the Ir(110)/w-Al₀.₆₇Sc₀.₃₃N(0001)/Ir(110) capacitor in short circuit (8 cation planes thick, ordered alloy with zigzag chains of the rarer cation, fcc Ir strained to fit the film, abrupt single-domain model, at the interface that the polarization points away from) was studied in r2SCAN+rVV10 (remark: not checked against measurements), where its areal number density of film N to electrode Ir contacts equals 9.6 per nm², its d_min(N_film–Ir_electrode) equals 2.01 angstrom, its average N(film)–Ir(electrode) contact distance equals 2.09 angstrom, its areal number density of film Sc to electrode Ir contacts equals 10.9 per nm², its d_min(Sc_film–Ir_electrode) equals 2.72 angstrom and its average Sc(film)–Ir(electrode) contact distance equals 3.13 angstrom.
a shorted capacitor of wurtzite GaN (0001) between Ir(111) electrodes (8 cation planes thick, fcc Ir strained to fit the film, abrupt single-domain model, at the interface that the polarization points away from) was studied in r2SCAN+rVV10 (remark: not checked against measurements), where its areal number density of film N to electrode Ir contacts equals 11.4 per nm², its d_min(N_film–Ir_electrode) equals 2.15 angstrom, its average N(film)–Ir(electrode) contact distance equals 2.15 angstrom, its areal number density of film Ga to electrode Ir contacts equals 19.0 per nm², its d_min(Ga_film–Ir_electrode) equals 2.71 angstrom and its average Ga(film)–Ir(electrode) contact distance equals 3.06 angstrom.